SrAg4Sb2 [R-3m], r2SCAN structure by r2SCAN + Boltzmann transport with a constant mean free path (remark: this method missed its lab check; the mean Hall coefficient's sign depends on the scattering that is assumed) => low-field Hall coefficient R_0 for H ∥ a at T = 295 K -39.3 ×10⁻¹⁰ m³/C, normal Hall coefficient at 295 K in a weak magnetic field parallel to c (negative for n-type conduction) 33.9 ×10⁻¹⁰ m³/C, direction-averaged ordinary low-field Hall coefficient R_H at 295 K (negative for electrons) -14.9 ×10⁻¹⁰ m³/C
BaMg4Si3 [P4/mmm], r2SCAN structure by HSE06 + Boltzmann transport with a constant mean free path (remark: the same calculation in r2SCAN missed its lab check; its Fermi surface is small, so slight doping could change this greatly) => low-field Hall coefficient R_0 for H ∥ a at T = 295 K 192 ×10⁻¹⁰ m³/C, normal Hall coefficient at 295 K in a weak magnetic field parallel to c (negative for n-type conduction) -68.2 ×10⁻¹⁰ m³/C, direction-averaged ordinary low-field Hall coefficient R_H at 295 K (negative for electrons) 105 ×10⁻¹⁰ m³/C
6H-AlCaSi [P63/mmc], r2SCAN structure by PBEsol + Boltzmann transport with a constant relaxation time (remark: the same calculation in r2SCAN missed its lab check on Hall coefficients for a constant mean free path; the mean Hall coefficient's sign depends on the scattering that is assumed; so anisotropic that a polycrystal's value can lie far from the mean) => low-field Hall coefficient R_0 for H ∥ a at T = 295 K 1.70 ×10⁻¹⁰ m³/C, normal Hall coefficient at 295 K in a weak magnetic field parallel to c (negative for n-type conduction) -1.05 ×10⁻¹⁰ m³/C, direction-averaged ordinary low-field Hall coefficient R_H at 295 K (negative for electrons) 0.781 ×10⁻¹⁰ m³/C
Ge3Sc5 [P63/mcm], r2SCAN structure by r2SCAN+SOC + Boltzmann transport with a constant relaxation time (remark: the same calculation in r2SCAN missed its lab check on Hall coefficients for a constant mean free path) => low-field Hall coefficient R_0 for H ∥ a at T = 295 K -5.34 ×10⁻¹⁰ m³/C, normal Hall coefficient at 295 K in a weak magnetic field parallel to c (negative for n-type conduction) -1.49 ×10⁻¹⁰ m³/C, direction-averaged ordinary low-field Hall coefficient R_H at 295 K (negative for electrons) -4.06 ×10⁻¹⁰ m³/C